At the r²SCAN level, V2Nb4C3 (P31m) shows a phonon-limited resistivity at 300 K of 30.3 μΩ cm.
At the BLYP level, LaAl2Ca (Fm-3m) shows an energy of formation of -0.38 eV/atom.
At the r²SCAN level, Ag4NaBr5 (I4/mmm) (on the lattice of NaAg4Cl5) (remark: without LO-TO splitting) shows a top optical phonon of 221 cm-1.
At the HSE06 level, NiPt3Ti4Ge4 (R3m) shows a calculated band gap of 1.21 eV.
At the PBEsol level, YPt5Al2 (I4/mmm) shows an energy of formation of -1.07 eV/atom.
At the rVV10 level, TePI (P3m1) (remark: without LO-TO splitting) shows a top optical phonon of 283 cm-1.
According to HSE06, ordered LiIn0.5Al0.5Se1.5S0.5 (Cm) has an energy of formation of -1.15 eV/atom.
According to r²SCAN, AgLaO3 (R-3c) (on the lattice of LaCuO3) has a lowest optical phonon at the zone centre (negative if imaginary) of -95.40 cm⁻¹.
According to HSEsol, LaTaAs (P4/nmm) (remark: without LO-TO splitting) has a top optical phonon of 224 cm-1.
At the LDA level, NiCoGe4 (R-3m) (at 5 GPa) shows a volume of 13.9 Å³/atom.
At the vdW-DF-cx level, TaS2 (R-3m) shows a lowest optical phonon at the zone centre (negative if imaginary) of 218.4 cm⁻¹.
According to r2SCAN+rVV10, Sc3SeS2 (Cmcm) (remark: doubtful: it includes the strain energy of another functional's geometry) has an energy of formation of -2.03 eV/atom.